formula, system, theory, remark, result
Mo(CO)(NO) adsorbed on the Mo(321) surface, -, rev-vdW-DF2, "this method missed its lab check; some starts fell apart, so it may be short-lived", "reaction energy of formation from solid molybdenum and the gases CH4, H2O, NH3 and H2 1.04 eV"
low-density amorphous InGaZnO4 (5.53 g/cm³) containing one interstitial N2 molecule, "EF = E_CBM, with respect to N2(g), site bordering a void, geometry at charge 0: N2 molecule, both N atoms without metal bonds", r²SCAN, a learned potential made the glass; not checked against measurements; without dispersion; one site in one model, E^f (q = 0) 0.01 eV
interstitial chlorine in amorphous indium gallium zinc oxide (In:Ga:Zn = 10:1:1), "mean across sites, EF at CBM, reservoir ½Cl2", HSE06, a learned potential made the glass; not checked against measurements, E^f (q = -1) -0.50 eV
interstitial chlorine in amorphous indium gallium zinc oxide (In:Ga:Zn = 5:1:3), "at a site where it rests at charge -1 as a chloride ion, with Cl bonded to Zn at 2.49 Å, Zn at 2.72 Å, In at 2.74 Å, Fermi level at the conduction band minimum, against ½Cl2", HSE06 (relaxed in HSE06), a learned potential made the glass; not checked against measurements; one site in one model, E^f (q = -1) -0.20 eV
H2O/2OH defect from one additional water molecule in amorphous In-Ga-Zn-O (cation composition 1:3:6), "at a site beside a void where it rests at charge 0 as two hydroxyls, with O bonded to Ga at 1.86 Å, Ga at 1.90 Å, and O bonded to Zn at 1.97 Å, Zn at 2.04 Å, Zn at 2.07 Å, Fermi level at the conduction band minimum, against water vapour", HSE06 (relaxed in HSE06), "a learned potential made the glass; not checked against measurements, and a related check on crystals missed; without dispersion; one site in one model", E^f (q = 0) -1.54 eV
interstitial fluorine in amorphous indium gallium zinc oxide (In:Ga:Zn = 2:1:1), "fluoride site at q = -1, F–In bond lengths 2.21 and 2.25 Å, Fermi level at the CBM, referenced to ½F2", DD-PBE0, a learned potential made the glass; not checked against measurements; one site in one model; includes a lasting rearrangement of the glass, E^f (q = -1) -3.37 eV
CH2C(C)C(CH2)CH2 adsorbed on the Ru(10-15) surface, -, r²SCAN+rVV10//rev-vdW-DF2, the same calculation in rev-vdW-DF2 missed its lab check, formation energy relative to CH4(g) and H2(g) 4.55 eV
AlCl2 on Al/Co-terminated CoAl(110), -, rev-vdW-DF2, this method missed its lab check, "energy of formation from Al(s), HCl(g) and H2(g) -3.81 eV"
Co(CO)2* on Si-terminated CoSi2(111), -, rev-vdW-DF2, this method missed its lab check, "E_f (vs. Co(s), CH4(g), H2O(g), H2(g)) 2.12 eV"
Ti(CH3CH(CH3)O)(NH3)/TiN(100) (N/Ti-terminated), -, RPBE//rev-vdW-DF2, the same calculation in rev-vdW-DF2 missed its lab check, "reaction energy of formation from solid titanium and the gases CH4, H2O, NH3 and H2 2.45 eV"
HCO adsorbed on Rh(111) precovered with 4.0 CHC per nm², 1.01 nm² cell, r²SCAN+rVV10//rev-vdW-DF2, the same calculation in rev-vdW-DF2 missed its lab check on clean surfaces; the surface itself rearranges; the layer rearranges into a lower form than its reference; the slab's lower magnetic state isn't used, "formation energy relative to CH4(g), H2O(g) and H2(g) 1.42 eV"
interstitial oxygen in amorphous indium gallium zinc oxide (In:Ga:Zn = 1:1:2), "where the defect of charge 0 is a peroxide species, first O coordinated to Ga at 1.96 Å and Zn at 2.06 Å, second to Ga at 1.88 Å and Zn at 1.93 Å, EF at the bottom of the conduction band, with respect to 1/2 O2", HISS, "a learned potential made the glass; not checked against measurements, and a related check on crystals missed; one site in one model", E^f (q = 0) 1.04 eV; E^f (q = -2) -2.61 eV
adsorbed Si2 on Si-terminated tetragonal MoSi2(112), -, rev-vdW-DF2, this method missed its lab check; the surface itself rearranges, formation energy relative to SiH4(g) and H2(g) -0.43 eV
CH2NCH2 adsorbed on δ-Ni2Si(100) (b < a < c setting) with Ni termination, -, optB88-vdW//rev-vdW-DF2, the same calculation in rev-vdW-DF2 missed its lab check, "formation energy relative to CH4(g), NH3(g) and H2(g) 2.19 eV"
HCO* on Si-terminated C54-TiSi2(111), -, r²SCAN+rVV10//rev-vdW-DF2, "the same calculation in rev-vdW-DF2 missed its lab check; some starts fell apart, so it may be short-lived", "formation energy relative to CH4(g), H2O(g) and H2(g) 1.52 eV"
adsorbed cyclo[CCHCHCHCHCH] on the Al-terminated Al3Ti(110) surface, -, optB88-vdW//rev-vdW-DF2, the same calculation in rev-vdW-DF2 missed its lab check, formation energy relative to CH4(g) and H2(g) 6.31 eV